Cu21OTe16 (Pm, No. 6) was studied in DFT-r2SCAN, where its bulk modulus B0 equals 48 GPa.

Within DFT-r2SCAN, BeAu2SiSe4 (I-4) is found to have a ΔHf of -0.31 eV/atom.

MoB2S4 (R-3m, No. 166) was studied in DFT-HSE06, where its theoretical smallest valence-to-conduction band separation at the same k-point equals 2.44 eV and its theoretical band-gap energy (incl. SOC) equals 1.67 eV.

Within DFT-r2SCAN, BeMn2Dy2B7 (Pmc2_1, No. 26) is found to have a bulk modulus B0 of 182 GPa.

Ni3Hg2TeO8 (P2/c, No. 13) was studied in r2SCAN+U, where its density equals 7.22 g/cm3 and its energy above the convex hull of competing phases equals 26 meV atom⁻¹.

SrTl2F4 (I4/mmm, No. 139) was studied in r2SCAN, without spin-orbit coupling, where its electron band mass equals 0.74 m₀.

Mn3PbSrBa2O10 (Cmc2_1, No. 36) was studied in DFT-r2SCAN, where its magnetization M equals 0.00 μB per atom.

Within r2SCAN+rVV10, BeMgTeS (R3m, No. 160) is found to have a cell volume per atom of 22.7 Å³/atom.

The (100) surface of SiTeSe (I212121) was studied in r2SCAN+rVV10, where its IP equals 5.38 eV.

Within Boltzmann equation in the hybrid HSE06, Mg6GeO8 (Fm-3m, No. 225) (temperature: 300) is found to have a Tr(κph)/3 at 300 K at the HSE06 level of 13.8 W/m-K, a lowest directional lattice thermal conductivity at 300 K from the Boltzmann transport equation with HSE06 of 13.77 W/m-K, a HSE06 Boltzmann-transport lattice thermal conductivity anisotropy (highest/lowest direction) at 300 K of 1.00, an average phonon broadening relative to mode frequency at 300 K from the BTE with the HSE06 hybrid functional of 1.26 % and a relative weight of the Wigner coherence term in κ_lat at 300 K (BTE with the HSE06 hybrid functional) of 4.35 %.

calcium chloride (P4_2/mnm, No. 136) was studied in DFT-r2SCAN, where its ΔHf equals -2.73 eV/atom. In experiments on CaCl2 (Pnnm), the formation enthalpy is -795 kJ/mol (298.15 K).

Within DFT-r2SCAN, the (10-11) surface of ReTi2C3 (P6_3/mmc, No. 194) is found to have a surface energy per unit area of 2.62 J m⁻².